First-principles data

With r2SCAN molecular dynamics, we obtain for the tellurium recoil atom in Sb$_{2}$Te$_{3}$ (tetradymite structure, bonded to 3 Sb, 140-atom cell at 0 K, at r2SCAN+rVV10's lattice, kicked along [0.93 -1 0.07 0.06], 19° from pointing at a bonded neighbour, on a line that passes 1.0 Å from the Sb atom 2.8 Å ahead, one trajectory after a recoil of 18.8 eV) a distance of the struck atom from its site (at 7.22 fs) of 0.38 Å, a distance of the struck atom from its site (at 11.51 fs) of 0.61 Å, a distance of the struck atom from its site (at 15.92 fs) of 0.83 Å, a distance of the struck atom from its site (at 23.21 fs) of 1.16 Å, a distance of the struck atom from its site (at 36.42 fs) of 1.54 Å and a distance of the struck atom from its site (at 54.32 fs) of 1.83 Å. Calculations on a Ga atom (bonded to 4 O; 1.97 Å from the defect) at an O vacancy (charge +2; the missing O was bonded to 1 In and 2 Ga; nearest metals Ga at 2.0 Å, In at 2.0 Å, Ga at 3.0 Å, Ga at 3.1 Å and Ga at 3.5 Å) in amorphous indium gallium zinc oxide with an atomic ratio of In:Ga:Zn = 2:3:1 with DFT (r2SCAN) (remark: such values missed their lab check; a learned potential made the glass) yield a quadrupole coupling C_Q of ⁷¹Ga of 20.3 MHz and a field-gradient asymmetry η of 0.48. Calculations on a bilayer of GaSe-type GaInS2 (S-In-Ga-S from the bottom) on SnS2 sliding from AbC AccA to AbC BaaB stacking (sites lettered from the bottom, anions in capitals, strained to a common lattice) with rev-vdW-DF2 (remark: not checked against measurements; this method probably binds layers somewhat too strongly) yield an interlayer binding energy (in AbC AccA stacking) of 16.54 meV/Å², a sliding barrier (out of AbC AccA stacking) of 19.40 meV per unit cell, a sliding barrier per area (out of AbC AccA stacking) of 1.632 meV/Å² and a sliding barrier (out of AbC BaaB stacking) of 12.07 meV per unit cell. With harmonic transition-state theory on RPBE//rev-vdW-DF2, we obtain for the loss of one H atom from adsorbed N$_{2}$H$_{4}$ to the Mo(110) surface, leaving NH$_{2}$NH* and H*, at a chlorine precoverage of 5.3 atoms per nm² (1.12 nm² cell) (remark: the layer rearranges into a higher form than its reference, and a lower one may exist; any barrier to entering the layer is left out) a log10 of the reaction probability per collision from the gas (300 °C, if the layer doesn't block it) of -5.7. With LAK on r2SCAN geometries, we obtain for an O atom (bonded to 1 In, 1 Ga and 1 Zn; to 1 In, 1 Ga and 2 Zn without the defect; 3.27 Å from the defect) at an O vacancy holding one H (charge +1; as H on metal; the missing O was bonded to 1 In, 1 Ga and 2 Zn; nearest metals Ga at 1.8 Å, Zn at 2.2 Å, In at 2.5 Å, Zn at 2.9 Å and Ga at 3.2 Å) in amorphous indium gallium zinc oxide with an atomic ratio of In:Ga:Zn = 1:1:2 (remark: such values missed their lab check; a learned potential made the glass) a quadrupole coupling C_Q of ¹⁷O of 5.00 MHz. Calculations on the Mo–P complex (MoW–PSe) in 2H-WSe$_{2}$ (2H polytype, at the measured lattice, charge -1, Cs symmetry) with DFT-PBEsol yield a mean distance from P to 2 W neighbours (for the defect's P) of 2.438 Å. With r2SCAN+rVV10 in VASP, we obtain for Pd_4 on ML 1T-PtSe$_{2}$ (unreacted with the surface) (remark: this method missed its lab check) an energy of the heaped or upright form less the flat-lying form of 0.29 eV. With RPBE//rev-vdW-DF2, we obtain for the reaction Ti(CH3)Cl3* → Ti(CH2)Cl3* + H* on Al-terminated γ-TiAl(110) precovered with 6.6 C2H5 per nm² (1.37 nm² cell) (remark: the surface itself rearranges; an adsorbed state may be short-lived; the layer rearranges into a higher form than its reference, and a lower one may exist; may include a further rebuilding of the surface; the reactant is unbound in this method, so this means little) an activation barrier from the adsorbed reactant of 3.66 eV. With DD-r2SCAN + one-dimensional multiphonon theory with HSE06 coupling, we obtain for a defect pair of a Cl substitutional on C and a vanadium substitutional on Si in 4H-SiC (P6$_{3}$mc, hexagonal) (on the quasi-cubic site of C and the quasi-cubic site of Si, net spin 3 μB at charge +1 and 2 μB at charge 0) (remark: the spin is unsure; from an extrapolated curve; near or past the s-wave limit, so it only shows fast capture; such values missed their lab check badly, and real capture can be far faster) a direct multiphonon capture cross-section at 300 K (electron capture at charge +1) of 8.5e-14 cm². Calculations on a Ga atom (with a share of the trapped electrons; neighbours O at 1.86, 1.88 and 1.96 Å; nearest metal Zn at 2.46 Å; 1.83 Å from the defect) at an O vacancy holding one H (charge -1; as H on metal; the missing O was bonded to 1 Ga and 2 Zn; nearest metals Zn at 1.4 Å, Ga at 1.8 Å, Zn at 2.0 Å, Zn at 3.4 Å and In at 3.6 Å) in amorphous In-Ga-Zn oxide (In:Ga:Zn = 1:1:4) with LAK ΔSCF on r2SCAN geometries (remark: not checked against measurements; a learned potential made the glass; it may ionize in a larger cell; metals trap two of the electrons, and in HSE06 such forms are almost never as stable as charge +1; without the cell's charged background, about 0.2 eV higher per unit of positive charge) yield a core-level Ga 2p binding-energy shift (relative to its element's mean in the defect-free film) of -1.32 eV. With r2SCAN+rVV10, we obtain for Mg/Mo co-doped tetragonal ZrO$_{2}$ (P42/nmc) with 6.25% Mg and 6.25% Mo on the cation sites (stress-free, one quasi-random Zr28Mg2Mo2O64 cell) (remark: the tetragonal cell is distorted, and is tetragonal only on average; the cell is held, and may deform if free) a mean Born effective charge of Mg of 2.34 e, a mean Born effective charge of Zr of 5.44 e, a mean Born effective charge of Mo of 5.93 e and a mean Born effective charge of O of -2.64 e. With r2SCAN ΔSCF on HSE06 geometries, we obtain for an O atom (bonded to 1 O at 1.44 Å, 2 Hf at 2.25 to 2.37 Å and 1 La at 2.47 Å; bonded to the added La; 2.4 Å into the amorphous HfO2 from the interface) at an O vacancy with 2 La in place of 2 Hf beside it (charge +2; 1.5 Å into the amorphous HfO2 from the interface) in a stack of a-HfO$_{2}$ on a-In$_{2}$O$_{3}$ (remark: atoms' shifts narrowly missed their lab check; one small model of the interface; includes a wider rearrangement of the stack; includes this model's interface dipole) a core-level O 1s binding-energy shift (relative to the mean line inside the amorphous In2O3 without the defect) of 2.70 eV. With r2SCAN+rVV10//rev-vdW-DF2, we obtain for scission of surface-bound CHC into surface-bound CH and a carbon adatom on the Al termination of NiAl(100) (remark: not checked against measurements) a reaction energy (each species adsorbed separately) of -0.91 eV. Calculations on the loss of one H atom from adsorbed H$_{2}$O$_{2}$ to the Rh(111) surface, leaving OOH* and H*, at a chlorine precoverage of 6.0 atoms per nm² (1.01 nm² cell) with RPBE//rev-vdW-DF2 (remark: not checked against measurements; an adsorbed state may be short-lived) yield a reaction energy (each species adsorbed separately) of 0.51 eV. Calculations on interstitial H (charge +1; 1.0 Å into the amorphous SiO2 from the interface; nearest its centre are H at 0.0 Å, O at 1.0 Å and O at 2.1 Å) in a stack of orthorhombic Hf$_{0.5}$Zr$_{0.5}$O$_{2}$(100) film on an amorphous SiO$_{2}$ substrate with PBEsol on HSE06 geometries (remark: atoms' shifts narrowly missed their lab check; one small model of the interface; the alloy is an ordered stand-in) yield an initial-state O 1s binding-energy shift caused by the defect (one atom 3.2 Å from the defect's centre, the highest in value of 3 sorts there) of 0.34 eV, an initial-state Si 2p binding-energy shift caused by the defect (one atom 3.3 Å from the defect's centre) of 0.17 eV and an initial-state O 1s binding-energy shift caused by the defect (one atom 3.5 Å from the defect's centre) of 0.17 eV. Calculations on the band of the Hf-O stretch of OH bonded to Hf (one mode per cell) at the reacting site after the step O-H* + RuCp2 → O-Ru(C5H5)* + CpH on OH-covered monoclinic HfO$_{2}$(-111) (2.3 terminal OH nm⁻², 2.3 bridging OH nm⁻²) (1.3 nm² cell) with DFT-PBEsol (remark: not checked against measurements; the product may have lower forms; less sure, as it couples to atoms that were held) yield an infrared intensity (per cell, field normal to the surface) of 27 km/mol. With PBEsol on HSE06 geometries, we obtain for the O vacancy (VO) in rutile (TiO$_{2}$) (charge 0, spin 1, about C1 symmetry, nucleus: Ti with 6 O at 1.98 to 2.05 Å, 7.52 Å from the atom with the most spin) (remark: hardly checked against measurements for such a metal; the orbital term is left out, and may be large) an axial ⁴⁷Ti hyperfine coupling b (A∥ = a + 2b) of 3.38 MHz. With DFT (r2SCAN), we obtain for an O vacancy holding one H in amorphous Sn-Zn oxide (Sn:Zn = 1:1) (mean over sites, Fermi level at the conduction band minimum, against ½O2 and ½H2) (remark: a learned potential made the glass; not checked against measurements; some of its traps are shallow in r2SCAN, and may ionise in a larger cell) a formation energy (charge -1) of 4.39 eV. With DFT (r2SCAN), we obtain for an In atom (with a share of the trapped electrons; neighbours O at 2.16, 2.18, 2.18 and 2.21 Å; nearest metal In at 2.83 Å; 2.98 Å from the defect) at interstitial H (charge -1; as a hydroxyl; nearest metals In at 2.8 Å, In at 2.9 Å, Ga at 2.9 Å, In at 3.0 Å and In at 3.1 Å) in a-InGaO (In:Ga = 2:1) (remark: not checked against measurements; a learned potential made the glass; metals trap two of the electrons, and in HSE06 such forms are almost never as stable as charge +1; includes a lasting rearrangement of the glass; without the cell's charged background, about 0.2 eV higher per unit of positive charge; with the core hole its sign may differ) an initial-state In 1s binding-energy shift (relative to its element's mean in the defect-free film) of 0.39 eV and an initial-state In 1s binding-energy shift (relative to the same atom without the defect) of 0.35 eV. With HSE06 ΔSCF on r2SCAN+rVV10 geometries, we obtain for an O atom (in C4H10AlO3; bonded to O and C; accepting an H bond from O) of the adsorbed product of the step O-AlEt2* + O3 → O-AlEt(CH2CH2-OOOH)* (earlier: AlEt3 monomer binds at O-H and loses Et as C2H6) on hydroxylated alpha-phase Al$_{2}$O$_{3}$ (0001) with 15.3 × 10¹⁴ bridging OH groups per cm² (coverage 0.73 per nm²) (remark: its lab check passed, but had no case like this; the product may have lower forms; less sure, as electrons probably drifted into a level that the hole pulls down) a core-level O 1s binding energy (from the vacuum level of the adsorbate-free surface, calibrated to one measured line) of 538.09 eV and a core-level O 1s binding-energy shift (relative to the substrate's own line) of 3.94 eV. With ωB97X-D3(BJ), we obtain for gaseous RuH(CH3)(PF3)4 a dipole moment of 0.22 D. With r2SCAN on r2SCAN+rVV10 geometries, we obtain for an N atom (bonded to 2 C and W, and to Si of the surface; one of 2 alike) of intact adsorbed W(NtBu)2(NMe2)2 on clean NiSi(010) slab (Miller indices referred to the Pnma cell with b shortest) (coverage 0.44 per nm²) (remark: the thin slab distorts; the surface is metastable, as it has a lower form; partly dissociated, with a bond stretched by over 18%) a Bader charge of N (ground state) of -1.50 e, a Bader charge of N (with the core hole, counting its charge) of -1.33 e, an adsorbate's gain of Bader electrons with the core hole (which overstates the charge transfer) of 0.58 and a range of the initial-state N 1s shifts over the like atoms (highest less lowest) of 0.14 eV. Calculations on a monolayer of TiOI$_{2}$ isostructural with NbOI$_{2}$ (uniform polarization reversal at fixed lattice, s is the path length over all atoms) with r2SCAN+rVV10 (remark: not checked against measurements) yield an energy relative to the start at s = 0.07 Å of 6.5 meV per 8-atom cell, an energy relative to the start at s = 0.14 Å of 40.1 meV per 8-atom cell, an energy relative to the start at s = 0.23 Å of 96.6 meV per 8-atom cell, an energy relative to the start at s = 0.37 Å of 16.2 meV per 8-atom cell and an energy relative to the start at s = 0.46 Å of 4.1 meV per 8-atom cell. With ωB97X-D3(BJ), we obtain for the gas-phase ligand exchange InF3 + GeH4 → InHF2 + GeH3F an activation entropy at 298 K and 1 bar (from separated reactants, singlet path) of -130.5 J/(mol K) and a zero-point contribution to the activation enthalpy (from separated reactants, singlet path) of 3.9 kJ/mol. Calculations on the band of the symmetric C-H stretch of CH3 bonded to Ge (one mode per cell) at the reacting site after the step GeH3CH3(g) → GeH2CH3* + H* (at the two atoms of one dimer (bare Si and bare Si)) on clean (2 × 1) Si(001) surface (2.4 nm² cell) with r2SCAN+rVV10 (remark: the product may have lower forms) yield a mean length of the stretching bonds of 1.091 Å and a Cartesian force constant between the bond's two atoms (along the bond) of 30.8 eV/Å². Calculations on an unsupported 2.96-nm-thick nanosheet with (111) faces, made of Ta (Im-3m, cubic) (31 atomic layers, 300 K, current along [1-21]) with PBEsol + non-self-consistent spin-orbit coupling on rescaled r2SCAN geometries (remark: not checked against measurements; functionals differ widely on its moments) yield a ballistic conductance per width (Fermi level shifted by -0.2 eV) of 34.2 G₀/nm, a ballistic conductance per width (Fermi level shifted by -0.1 eV) of 30.8 G₀/nm, a ballistic conductance per width (Fermi level shifted by +0.1 eV) of 27.8 G₀/nm and a ballistic conductance per width (Fermi level shifted by +0.2 eV) of 27.1 G₀/nm. With PBEsol on r2SCAN+rVV10 geometries, we obtain for an isolated slab with 6 metal-atom layers built from bulk P21/c ZrO$_{2}$ in the (-111) orientation (2×1 cell, bare, doped with 2 La for Zr and 1 O vacancy per 89 Å² cell, dopants in the middle layers) (remark: not checked against measurements) a solution energy (taking up hexagonal La2O3 and giving off monoclinic ZrO2) of 0.895 eV per La and a magnitude of the change on doping in the vacuum-level step of 0.29 eV. With PBEsol on r2SCAN geometries, we obtain for K in solid solution in TaN (P-6m2, hexagonal) (rich limits set by the pure elements or spontaneous vacancies, ignoring other compounds) (remark: the same calculation in r2SCAN missed its lab check; a structure wasn't relaxed in its final electronic state; this route is in doubt) an equilibrium activation energy of diffusion by Ta vacancies, from its most stable site (Ta-rich) of 6.44 eV and an equilibrium activation energy of diffusion by Ta vacancies, from its most stable site (N-rich) of 3.77 eV. Calculations on substitutional Pb solute on the Ti site at the (0001) deformation fault (I2) in Ti (P6$_{3}$/mmc, hexagonal) with DFT (r2SCAN) (remark: this method probably overstates the magnetism) yield a magnetic moment of Pb (on the site nearest the fault plane) of 0.00 μB. With G0W0@ωB97X-D3(BJ)//ωB97X-D3(BJ), we obtain for gaseous ZrF2Cl (name: chlorodifluorozirconium) (remark: not checked against measurements) a binding energy of occupied level 7 (counted from the highest, with levels of like energy grouped) of 24.6 eV, a binding energy of occupied level 8 (counted from the highest, with levels of like energy grouped) of 34.7 eV, a binding energy of occupied level 9 (counted from the highest, with levels of like energy grouped) of 35.6 eV, a binding energy of occupied level 10 (counted from the highest, with levels of like energy grouped) of 38.0 eV, a binding energy of occupied level 11 (counted from the highest, with levels of like energy grouped) of 39.1 eV and a binding energy of occupied level 12 (counted from the highest, with levels of like energy grouped) of 39.2 eV. With HSE06 on r2SCAN geometries, we obtain for 3C-SiC:Zn (F-43m, [Zn] = 1.5×10²¹ cm⁻³, 3.12% of C sites) (periodic array of neutral dopants, at the undoped r2SCAN lattice, no spin-orbit coupling) (remark: not checked against measurements; the valence band edge is ill-defined) a computed mean energy of the second-lowest majority-spin impurity band in the gap (above the valence band edge) of 1.37 eV, a computed bottom of the second-lowest majority-spin impurity band in the gap (above the valence band edge) of 1.19 eV, a computed top of the second-lowest majority-spin impurity band in the gap (above the valence band edge) of 1.51 eV, a filling of the second-lowest majority-spin impurity band in the gap of 100 %, a share on Zn of the second-lowest majority-spin impurity band in the gap of 26 % and a share on Zn's neighbors of the second-lowest majority-spin impurity band in the gap of 28 %. Calculations on a single zinc adatom at an A-type step, with its square microfacet, on Ni(111) with transition-state theory on r2SCAN+rVV10 with RPBE's prefactor (remark: this method missed its lab check on barriers; the prefactor is assumed, and may be tenfold off) yield a rate per path of descending the step by exchange (25 °C) of 99 s⁻¹, a rate per path of descending the step by exchange (100 °C) of 11000 s⁻¹, a rate per path of descending the step by exchange (250 °C) of 2.3e+06 s⁻¹ and a rate per path of descending the step by exchange (400 °C) of 4.5e+07 s⁻¹.